formula  space group  method  result
orthorhombic BaAu$_{4}$Sn  Cmcm  r2SCAN meta-GGA  Im ε$_{inter}$ at ħω = 0.5 eV 50; Im ε$_{inter}$ at ħω = 0.75 eV 31; Im ε$_{inter}$ at ħω = 1 eV 36; Im ε$_{inter}$ at ħω = 1.25 eV 33; Im ε$_{inter}$ at ħω = 1.5 eV 24; Im ε$_{inter}$ at ħω = 2 eV 16
monoclinic NiBi$_{3}$  P2$_{1}$/m  r2SCAN+rVV10  Im ε$_{inter}$ at ħω = 3 eV 18; Im ε$_{inter}$ at ħω = 5 eV 6.1
tetragonal LaIrPtGe$_{2}$  P4/nmm  r2SCAN meta-GGA  Im ε$_{inter}$ at ħω = 3 eV 11; Im ε$_{inter}$ at ħω = 5 eV 9.7
LaPdGaAl2  Imm2  r2SCAN meta-GGA  Im ε$_{inter}$ at ħω = 0.5 eV 50; Im ε$_{inter}$ at ħω = 0.75 eV 43; Im ε$_{inter}$ at ħω = 1 eV 34; Im ε$_{inter}$ at ħω = 1.25 eV 27; Im ε$_{inter}$ at ħω = 1.5 eV 29; Im ε$_{inter}$ at ħω = 2 eV 17
Ba4Cd3Tl  I4/mmm  r2SCAN meta-GGA  Im ε$_{inter}$ at ħω = 0.5 eV 58; Im ε$_{inter}$ at ħω = 0.75 eV 39; Im ε$_{inter}$ at ħω = 1 eV 25; Im ε$_{inter}$ at ħω = 1.25 eV 16; Im ε$_{inter}$ at ħω = 1.5 eV 12; Im ε$_{inter}$ at ħω = 2 eV 13
orthorhombic BaSrGa$_{3}$  Cmcm  r2SCAN meta-GGA  Im ε$_{inter}$ at ħω = 3 eV 9.8; Im ε$_{inter}$ at ħω = 5 eV 5.2
monoclinic Ca$_{3}$Zr$_{2}$NbN$_{6}$  C2/m  r2SCAN meta-GGA  Im ε$_{inter}$ at ħω = 3 eV 8.7; Im ε$_{inter}$ at ħω = 5 eV 3.0
Hf$_{2}$AlN MAX phase  P6$_{3}$/mmc  r2SCAN meta-GGA  Im ε$_{inter}$ at ħω = 3 eV 18; Im ε$_{inter}$ at ħω = 5 eV 7.2
Ca2Au6Zn9  P6/mmm  r2SCAN meta-GGA  Im ε$_{inter}$ at ħω = 0.5 eV 97; Im ε$_{inter}$ at ħω = 0.75 eV 41; Im ε$_{inter}$ at ħω = 1 eV 25; Im ε$_{inter}$ at ħω = 1.25 eV 16; Im ε$_{inter}$ at ħω = 1.5 eV 16; Im ε$_{inter}$ at ħω = 2 eV 9.9
monoclinic Ca$_{3}$Zn$_{2}$Ge$_{4}$  C2/m  r2SCAN meta-GGA  Im ε$_{inter}$ at ħω = 0.5 eV 12; Im ε$_{inter}$ at ħω = 0.75 eV 9.8; Im ε$_{inter}$ at ħω = 1 eV 9.6; Im ε$_{inter}$ at ħω = 1.25 eV 13; Im ε$_{inter}$ at ħω = 1.5 eV 14; Im ε$_{inter}$ at ħω = 2 eV 19
tetragonal YPd$_{5}$Si  P4/mmm  r2SCAN meta-GGA  Im ε$_{inter}$ at ħω = 0.5 eV 1.1; Im ε$_{inter}$ at ħω = 0.75 eV 5.4; Im ε$_{inter}$ at ħω = 1 eV 12; Im ε$_{inter}$ at ħω = 1.25 eV 25; Im ε$_{inter}$ at ħω = 1.5 eV 28; Im ε$_{inter}$ at ħω = 2 eV 25
Ni2S  C2/c  r2SCAN meta-GGA  Im ε$_{inter}$ at ħω = 3 eV 9.2; Im ε$_{inter}$ at ħω = 5 eV 4.7
LaYCu2Ga2  P-3m1  r2SCAN meta-GGA  Im ε$_{inter}$ at ħω = 3 eV 7.9; Im ε$_{inter}$ at ħω = 5 eV 8.8
tetragonal Sc$_{5}$Ni$_{2}$Te  I4/mcm  r2SCAN meta-GGA  Im ε$_{inter}$ at ħω = 0.5 eV 75; Im ε$_{inter}$ at ħω = 0.75 eV 52; Im ε$_{inter}$ at ħω = 1 eV 36; Im ε$_{inter}$ at ħω = 1.25 eV 28; Im ε$_{inter}$ at ħω = 1.5 eV 22; Im ε$_{inter}$ at ħω = 2 eV 15
tetragonal Cu$_{2}$Ge  I4/mmm  r2SCAN meta-GGA  Im ε$_{inter}$ at ħω = 0.5 eV 42; Im ε$_{inter}$ at ħω = 0.75 eV 43; Im ε$_{inter}$ at ħω = 1 eV 23; Im ε$_{inter}$ at ħω = 1.25 eV 14; Im ε$_{inter}$ at ħω = 1.5 eV 12; Im ε$_{inter}$ at ħω = 2 eV 14
cubic V$_{6}$MnAl  Pm-3  r2SCAN meta-GGA  Im ε$_{inter}$ at ħω = 0.5 eV 107; Im ε$_{inter}$ at ħω = 0.75 eV 91; Im ε$_{inter}$ at ħω = 1 eV 68; Im ε$_{inter}$ at ħω = 1.25 eV 57; Im ε$_{inter}$ at ħω = 1.5 eV 47; Im ε$_{inter}$ at ħω = 2 eV 28